Calculated properties

| crystal | symmetry | case | functional | calculated band gap [eV] |
|---|---|---|---|---|
| K10N3Br | P-6m2 | - | PBEsol | 0.00 |
| Sc4InGaN6 | C2/m | -3% biaxial strain in the (001) plane | PBE | 0.95 |